[PET-OMat-S (machine-learned potential)] orthorhombic Cs3VO2S2 in Imm2: B0 = 11 GPa
[MACE-MPA-0 (machine-learned potential)] trigonal Ta5TiC3 in P3m1: B0 = 259 GPa
[PET-OMAD-S (machine-learned potential)] tetragonal RuIrGa2 in P4/mmm: B0 = 215 GPa
[PET-OMat-S (machine-learned potential)] tetragonal LaCoGa3 in I4mm: B0 = 76 GPa
[PBEsol+D3(BJ)] rhombohedral NaClF6 in R-3: B0 = 22 GPa
[HSE06+D3(BJ)] HgGaBr4 in P-1: B0 = 13 GPa
[DFT-HSE06] hexagonal SrPt2Cd3 in P6/mmm: B0 = 79 GPa
[DFT-HSE06] tetragonal V4GaPb in P4/mmm: B0 = 162 GPa
[PET-OMat-S (machine-learned potential)] trigonal Mg2BeHg3Te6 in P3m1: B0 = 36 GPa
[PET-OMat-S (machine-learned potential)] hexagonal Ti4ZnAlN2 in P-6m2: B0 = 133 GPa
[DFT-PBEsol] tetragonal InAlPAs in P-4m2: B0 = 70 GPa
[MEAM (force field)] TiNi2Al9 in P-1: B0 = 113 GPa
[SevenNet-0 (machine-learned potential)] tetragonal CaNiSi3 in I4mm: B0 = 93 GPa
[BEEF-vdW] ScAgAu in I4mm: B0 = 91 GPa
[DFT-PBEsol] tetragonal AgCu8 in I4/mmm: B0 = 161 GPa
[DFT (LDA)] tetragonal Al2AsSb in I-42d: B0 = 65 GPa